First-principles data

crystal	case	method	remark	work function [eV]
SnTiS2Se2	ultrathin sheet	r2SCAN	doubtful	5.99